Calculated properties

Within HSE06, Pb on Ti's site in cubic SrTiO3 (Pm-3m) (remark: this charge state isn't settled) is found to have a distance from the Pb atom to its nearest neighbour, O (charge +1) of 2.08 Å, a displacement of the Pb atom from the lattice site (charge +1) of 0.02 Å, a distance from the Pb atom to its nearest neighbour, O (charge 0) of 2.08 Å, a displacement of the Pb atom from the lattice site (charge 0) of 0.00 Å, a distance from the Pb atom to its nearest neighbour, O (charge -2) of 2.27 Å and a displacement of the Pb atom from the lattice site (charge -2) of 0.23 Å.